step in which adsorbed C2H5 and adsorbed O react to give adsorbed C2H4 and adsorbed OH on Mo(110) by r²SCAN+rVV10//rev-vdW-DF2 (remark: not checked against measurements) => ΔE of reaction with adsorbates at infinite separation 0.56 eV
surface reaction RuH* + H* = Ru* + H2* on the (0001) facet of Ru by r²SCAN+rVV10//rev-vdW-DF2 (remark: this method puts whole depositions too far uphill) => ΔE of reaction with adsorbates at infinite separation 0.52 eV